{"formula": "trigonal InSiO3", "sg": "P-31m", "xc": "HSE", "calculated VBM–CBM gap [eV]": 4.37}
{"formula": "rhombohedral ordered Cd0.8Hg0.2S0.2Te0.8", "sg": "R3m", "xc": "LDA", "calculated VBM–CBM gap [eV]": 0.00}